Computed values

| Crystal | Case | Method | Remark | Result |
|---|---|---|---|---|
| isolated system of one neutral hydrogen atom and one neutral tungsten atom | tungsten projectile, hydrogen target at rest, energies in the laboratory system, classical scattering by the repulsive branch of the lowest state identified | scalar-relativistic r2SCAN | not checked against measurements | nuclear stopping cross section at 18338 eV 236 eV Å²; nuclear stopping cross section at 55014 eV 347 eV Å²; nuclear stopping cross section at 183381 eV 448 eV Å²; nuclear stopping cross section at 550143 eV 498 eV Å² |
| an isolated pair of neutral Cr and As atoms | lowest electronic state found, classical scattering by the repulsive part of the potential, Cr striking As at rest, by laboratory energy | scalar-relativistic r2SCAN | not checked against measurements | nuclear stopping cross section at 169 eV 308 eV Å²; nuclear stopping cross section at 508 eV 565 eV Å²; nuclear stopping cross section at 1694 eV 958 eV Å²; nuclear stopping cross section at 5082 eV 1450 eV Å² |
| isolated system of one neutral hafnium atom and one neutral lead atom | lead projectile, hafnium target at rest, energies in the laboratory system, classical scattering by the repulsive branch of the lowest state identified | scalar-relativistic r2SCAN | not checked against measurements | nuclear stopping cross section at 216 eV 638 eV Å²; nuclear stopping cross section at 648 eV 1240 eV Å²; nuclear stopping cross section at 2161 eV 2430 eV Å²; nuclear stopping cross section at 6483 eV 4260 eV Å² |
| isolated system of one neutral neon atom and one neutral hafnium atom | neon projectile, hafnium target at rest, energies in the laboratory system, classical scattering by the repulsive branch of the lowest state identified | scalar-relativistic r2SCAN | not checked against measurements | nuclear stopping cross section at 111 eV 66.0 eV Å²; nuclear stopping cross section at 334 eV 118 eV Å²; nuclear stopping cross section at 1113 eV 206 eV Å²; nuclear stopping cross section at 3339 eV 307 eV Å² |
| isolated system of one neutral arsenic atom and one neutral tungsten atom | arsenic projectile, tungsten target at rest, energies in the laboratory system, classical scattering by the repulsive branch of the lowest state identified | scalar-relativistic r2SCAN | not checked against measurements | nuclear stopping cross section at 141 eV 273 eV Å²; nuclear stopping cross section at 422 eV 522 eV Å²; nuclear stopping cross section at 1408 eV 981 eV Å²; nuclear stopping cross section at 4223 eV 1660 eV Å² |
| isolated system of one neutral krypton atom and one neutral mercury atom | krypton projectile, mercury target at rest, energies in the laboratory system, classical scattering by the repulsive branch of the lowest state identified | scalar-relativistic r2SCAN | not checked against measurements | nuclear stopping cross section at 142 eV 314 eV Å²; nuclear stopping cross section at 425 eV 600 eV Å²; nuclear stopping cross section at 1418 eV 1140 eV Å²; nuclear stopping cross section at 4253 eV 1870 eV Å² |
| isolated system of one neutral copper atom and one neutral xenon atom | copper projectile, xenon target at rest, energies in the laboratory system, classical scattering by the repulsive branch of the lowest state identified | scalar-relativistic r2SCAN | not checked against measurements | nuclear stopping cross section at 148 eV 288 eV Å²; nuclear stopping cross section at 445 eV 554 eV Å²; nuclear stopping cross section at 1484 eV 1040 eV Å²; nuclear stopping cross section at 4452 eV 1640 eV Å² |
| isolated system of one neutral vanadium atom and one neutral indium atom | vanadium projectile, indium target at rest, energies in the laboratory system, classical scattering by the repulsive branch of the lowest state identified | scalar-relativistic r2SCAN | not checked against measurements | nuclear stopping cross section at 144 eV 275 eV Å²; nuclear stopping cross section at 433 eV 493 eV Å²; nuclear stopping cross section at 1444 eV 870 eV Å²; nuclear stopping cross section at 4331 eV 1360 eV Å² |
| isolated system of one neutral vanadium atom and one neutral strontium atom | strontium projectile, vanadium target at rest, energies in the laboratory system, classical scattering by the repulsive branch of the lowest state identified | scalar-relativistic r2SCAN | not checked against measurements | nuclear stopping cross section at 272 eV 508 eV Å²; nuclear stopping cross section at 816 eV 935 eV Å²; nuclear stopping cross section at 2720 eV 1650 eV Å²; nuclear stopping cross section at 8160 eV 2420 eV Å² |
| isolated system of two neutral germanium atoms | lowest electronic state found, classical scattering by the repulsive part of the potential, Ge striking Ge at rest, by laboratory energy | scalar-relativistic r2SCAN | not checked against measurements | nuclear stopping cross section at 200 eV 366 eV Å²; nuclear stopping cross section at 600 eV 702 eV Å²; nuclear stopping cross section at 2000 eV 1320 eV Å²; nuclear stopping cross section at 6000 eV 2040 eV Å² |
| isolated system of one neutral carbon atom and one neutral iron atom | carbon projectile, iron target at rest, energies in the laboratory system, classical scattering by the repulsive branch of the lowest state identified | scalar-relativistic r2SCAN | not checked against measurements | nuclear stopping cross section at 122 eV 62.6 eV Å²; nuclear stopping cross section at 365 eV 112 eV Å²; nuclear stopping cross section at 1215 eV 174 eV Å²; nuclear stopping cross section at 3645 eV 213 eV Å² |
| isolated system of one neutral sulfur atom and one neutral lead atom | sulfur projectile, lead target at rest, energies in the laboratory system, classical scattering by the repulsive branch of the lowest state identified | scalar-relativistic r2SCAN | not checked against measurements | nuclear stopping cross section at 115 eV 120 eV Å²; nuclear stopping cross section at 346 eV 222 eV Å²; nuclear stopping cross section at 1155 eV 398 eV Å²; nuclear stopping cross section at 3464 eV 605 eV Å² |
| an isolated pair of neutral Sr and Te atoms | lowest electronic state found, classical scattering by the repulsive part of the potential, Te striking Sr at rest, by laboratory energy | scalar-relativistic r2SCAN | not checked against measurements | nuclear stopping cross section at 246 eV 678 eV Å²; nuclear stopping cross section at 737 eV 1230 eV Å²; nuclear stopping cross section at 2456 eV 2220 eV Å²; nuclear stopping cross section at 7369 eV 3520 eV Å² |
| isolated system of one neutral fluorine atom and one neutral potassium atom | potassium projectile, fluorine target at rest, energies in the laboratory system, classical scattering by the repulsive branch of the lowest state identified | scalar-relativistic r2SCAN | not checked against measurements | nuclear stopping cross section at 306 eV 299 eV Å²; nuclear stopping cross section at 917 eV 516 eV Å²; nuclear stopping cross section at 3058 eV 799 eV Å²; nuclear stopping cross section at 9174 eV 955 eV Å² |
| isolated system of one neutral technetium atom and one neutral lanthanum atom | technetium projectile, lanthanum target at rest, energies in the laboratory system, classical scattering by the repulsive branch of the lowest state identified | scalar-relativistic r2SCAN | not checked against measurements | nuclear stopping cross section at 170 eV 413 eV Å²; nuclear stopping cross section at 511 eV 845 eV Å²; nuclear stopping cross section at 1705 eV 1620 eV Å²; nuclear stopping cross section at 5115 eV 2640 eV Å² |
| an isolated pair of neutral Ca and Pd atoms | lowest electronic state found, classical scattering by the repulsive part of the potential, Ca striking Pd at rest, by laboratory energy | scalar-relativistic r2SCAN | not checked against measurements | nuclear stopping cross section at 138 eV 210 eV Å²; nuclear stopping cross section at 413 eV 398 eV Å²; nuclear stopping cross section at 1377 eV 736 eV Å²; nuclear stopping cross section at 4130 eV 1110 eV Å² |
| an isolated pair of neutral C and Tc atoms | lowest electronic state found, classical scattering by the repulsive part of the potential, C striking Tc at rest, by laboratory energy | scalar-relativistic r2SCAN | not checked against measurements | nuclear stopping cross section at 112 eV 51.3 eV Å²; nuclear stopping cross section at 337 eV 93.9 eV Å²; nuclear stopping cross section at 1123 eV 149 eV Å²; nuclear stopping cross section at 3368 eV 196 eV Å² |
| an isolated pair of neutral Ti and Y atoms | lowest electronic state found, classical scattering by the repulsive part of the potential, Y striking Ti at rest, by laboratory energy | scalar-relativistic r2SCAN | not checked against measurements | nuclear stopping cross section at 286 eV 520 eV Å²; nuclear stopping cross section at 857 eV 963 eV Å²; nuclear stopping cross section at 2857 eV 1690 eV Å²; nuclear stopping cross section at 8572 eV 2480 eV Å² |
| isolated system of one neutral zinc atom and one neutral mercury atom | mercury projectile, zinc target at rest, energies in the laboratory system, classical scattering by the repulsive branch of the lowest state identified | scalar-relativistic r2SCAN | not checked against measurements | nuclear stopping cross section at 407 eV 721 eV Å²; nuclear stopping cross section at 1220 eV 1390 eV Å²; nuclear stopping cross section at 4068 eV 2590 eV Å²; nuclear stopping cross section at 12204 eV 4330 eV Å² |
| isolated system of one neutral phosphorus atom and one neutral titanium atom | titanium projectile, phosphorus target at rest, energies in the laboratory system, classical scattering by the repulsive branch of the lowest state identified | scalar-relativistic r2SCAN | not checked against measurements | nuclear stopping cross section at 255 eV 384 eV Å²; nuclear stopping cross section at 764 eV 685 eV Å²; nuclear stopping cross section at 2545 eV 1030 eV Å²; nuclear stopping cross section at 7636 eV 1370 eV Å² |
| an isolated pair of neutral Zr and Pt atoms | lowest electronic state found, classical scattering by the repulsive part of the potential, Zr striking Pt at rest, by laboratory energy | scalar-relativistic r2SCAN | not checked against measurements | nuclear stopping cross section at 147 eV 313 eV Å²; nuclear stopping cross section at 440 eV 634 eV Å²; nuclear stopping cross section at 1468 eV 1250 eV Å²; nuclear stopping cross section at 4403 eV 2090 eV Å² |
| isolated system of one neutral copper atom and one neutral cesium atom | cesium projectile, copper target at rest, energies in the laboratory system, classical scattering by the repulsive branch of the lowest state identified | scalar-relativistic r2SCAN | not checked against measurements | nuclear stopping cross section at 309 eV 596 eV Å²; nuclear stopping cross section at 927 eV 1140 eV Å²; nuclear stopping cross section at 3091 eV 2160 eV Å²; nuclear stopping cross section at 9274 eV 3420 eV Å² |
| isolated system of one neutral gold atom and one neutral lead atom | lead projectile, gold target at rest, energies in the laboratory system, classical scattering by the repulsive branch of the lowest state identified | scalar-relativistic r2SCAN | not checked against measurements | nuclear stopping cross section at 205 eV 636 eV Å²; nuclear stopping cross section at 616 eV 1280 eV Å²; nuclear stopping cross section at 2052 eV 2510 eV Å²; nuclear stopping cross section at 6156 eV 4340 eV Å² |
| isolated system of one neutral fluorine atom and one neutral ruthenium atom | fluorine projectile, ruthenium target at rest, energies in the laboratory system, classical scattering by the repulsive branch of the lowest state identified | scalar-relativistic r2SCAN | not checked against measurements | nuclear stopping cross section at 119 eV 86.0 eV Å²; nuclear stopping cross section at 356 eV 156 eV Å²; nuclear stopping cross section at 1188 eV 272 eV Å²; nuclear stopping cross section at 3564 eV 378 eV Å² |
| isolated system of one neutral strontium atom and one neutral rhodium atom | rhodium projectile, strontium target at rest, energies in the laboratory system, classical scattering by the repulsive branch of the lowest state identified | scalar-relativistic r2SCAN | not checked against measurements | nuclear stopping cross section at 217 eV 489 eV Å²; nuclear stopping cross section at 652 eV 973 eV Å²; nuclear stopping cross section at 2174 eV 1860 eV Å²; nuclear stopping cross section at 6523 eV 2920 eV Å² |
| isolated system of one neutral boron atom and one neutral gallium atom | boron projectile, gallium target at rest, energies in the laboratory system, classical scattering by the repulsive branch of the lowest state identified | scalar-relativistic r2SCAN | not checked against measurements | nuclear stopping cross section at 116 eV 53.9 eV Å²; nuclear stopping cross section at 347 eV 86.9 eV Å²; nuclear stopping cross section at 1155 eV 130 eV Å²; nuclear stopping cross section at 3465 eV 156 eV Å² |
| isolated system of one neutral boron atom and one neutral cesium atom | cesium projectile, boron target at rest, energies in the laboratory system, classical scattering by the repulsive branch of the lowest state identified | scalar-relativistic r2SCAN | not checked against measurements; the basis may hold a barely bound electron too tightly | nuclear stopping cross section at 13295 eV 1370 eV Å²; nuclear stopping cross section at 39884 eV 1710 eV Å² |
| isolated system of one neutral fluorine atom and one neutral vanadium atom | vanadium projectile, fluorine target at rest, energies in the laboratory system, classical scattering by the repulsive branch of the lowest state identified | scalar-relativistic r2SCAN | not checked against measurements | nuclear stopping cross section at 368 eV 314 eV Å²; nuclear stopping cross section at 1104 eV 544 eV Å²; nuclear stopping cross section at 3681 eV 898 eV Å²; nuclear stopping cross section at 11044 eV 1140 eV Å² |
| isolated system of one neutral fluorine atom and one neutral indium atom | indium projectile, fluorine target at rest, energies in the laboratory system, classical scattering by the repulsive branch of the lowest state identified | scalar-relativistic r2SCAN | not checked against measurements | nuclear stopping cross section at 704 eV 548 eV Å²; nuclear stopping cross section at 2113 eV 966 eV Å²; nuclear stopping cross section at 7044 eV 1600 eV Å²; nuclear stopping cross section at 21131 eV 2230 eV Å² |
| isolated system of one neutral argon atom and one neutral antimony atom | antimony projectile, argon target at rest, energies in the laboratory system, classical scattering by the repulsive branch of the lowest state identified | scalar-relativistic r2SCAN | not checked against measurements | nuclear stopping cross section at 405 eV 709 eV Å²; nuclear stopping cross section at 1214 eV 1240 eV Å²; nuclear stopping cross section at 4048 eV 2110 eV Å²; nuclear stopping cross section at 12144 eV 3080 eV Å² |
| isolated system of one neutral sulfur atom and one neutral chromium atom | sulfur projectile, chromium target at rest, energies in the laboratory system, classical scattering by the repulsive branch of the lowest state identified | scalar-relativistic r2SCAN | not checked against measurements | nuclear stopping cross section at 162 eV 234 eV Å²; nuclear stopping cross section at 485 eV 422 eV Å²; nuclear stopping cross section at 1617 eV 683 eV Å²; nuclear stopping cross section at 4850 eV 927 eV Å² |
| an isolated pair of neutral Pd and Cd atoms | lowest electronic state found, classical scattering by the repulsive part of the potential, Pd striking Cd at rest, by laboratory energy | scalar-relativistic r2SCAN | not checked against measurements | nuclear stopping cross section at 195 eV 510 eV Å²; nuclear stopping cross section at 584 eV 982 eV Å²; nuclear stopping cross section at 1947 eV 1830 eV Å²; nuclear stopping cross section at 5840 eV 3030 eV Å² |